DFT results

* AlInN₆Sc₄ (C2, #5): PBE lattice constant a 5.508 Å, lattice constant b 9.542 Å, lattice constant c 5.467 Å